DFT results

With PET-OMat-S (machine-learned potential), we obtain for InGa2Al2Sb5 in R3m (remark: without LO-TO splitting) a highest optical phonon frequency at Γ of 310 cm-1.